HSE06 on a learned potential's paths run on cubic ordered CdTe0.875Se0.125 in F-43m, migration of the Cd vacancy, ion charge: 2, path: the easiest finished: migration barrier = 0.93 eV